First-principles data

formula  case  method  remark  log10(equilibrium coverage) of the molecularly adsorbed species at 250 °C, as a fraction of sites and with reactions neglected
amorphous SiO<sub>2</sub> with 4.1×10¹⁴ OH/cm²  HfCl4 adsorbed on a full inhibitor layer of 1,2,4-triazole (bound by triazole + OH* → C2H2N3* + H2O; 3.4 per nm²), surface cell area 1.45 nm², p = 10 Pa  transition-state theory on ωB97M-V//r²SCAN+rVV10  not checked against measurements; one patch of a glass that a learned potential made; the slab has a lower form; with estimated vibrations  0.0